Computed values

1. ordered KCl0.75Br0.25 (space group R-3m): PBEsol formation energy -1.96 eV/atom